First-principles data

formula, symmetry, system, theory, isotropic ¹³C hyperfine coupling a [MHz], axial ¹³C hyperfine coupling b (A∥ = a + 2b) [MHz], net spin on the atom (in its Voronoi cell) [electrons]
C, No. 227, "(C_{i} + H_{i}) complex, charge 0, spin 1/2, about Cs symmetry, nucleus: C with 3 C at 1.32 to 1.42 Å, part of the defect and with the most spin", PBEsol on HSE06 geometries, 53.4, 73.3, 0.608